Calculated properties

uncharged aqueous species [Ce(C₁₀H₁₂N₂O₈)(H₂O)₂], distorted dodecahedral, singlet, ligand bound by 2 amine N and 4 carboxyl O; ligand, in any protonation state: ethylenediaminetetraacetate | ωB97M-V/SMD//B3LYP-D4 with no outer waters | IAO partial charge of Ce 1.34 e | intrinsic atomic orbital charge on the ethylenediaminetetraacetate ligand -1.75 e | IAO charge per coordinated H2O (avg.) 0.20 e | net atomic charge of the most positive H from IAO population analysis 0.435 e